{"compound": "NaAgF₂", "space_group": "R3̄m, No. 166", "system": "Hg_Na defect, 1 in 7", "method": "optPBE-vdW", "remark": "doubtful", "total spin moment m_s of the cell [Bohr magnetons]": 0.409, "largest on-site spin moment [Bohr magnetons]": 0.122}